atom of arsenic in place of silicon at the coincidence boundary between Si-terminated (111) CoSi2 and N-terminated (0001) TaN of the WC structure type, 1 solute per 0.86 nm², 7:12 surface unit cell match, twist angle 10.9°, TaN strain -2.2% and -2.2%
functional: DFT-r2SCAN
remark: not checked against measurements; an idealized interface, with no sites tried inside the TaN; a lower structure may exist; the clean interface may be only metastable; the conductor would break within itself first; the fracture surfaces are metastable
E_seg^FS, substitutional solute from bulk CoSi2 to the CoSi2 fracture surface (negative = bound): -1.47 eV